Computed values

[PET-OMAD-S (machine-learned potential)] W3Ta2Ti (P4/mmm): lowest ω_opt(Γ) (< 0 if imaginary) = 65.57 cm-1
[WC] YLaMg4 (F-43m): lowest ω_opt(Γ) (< 0 if imaginary) = 77.19 cm-1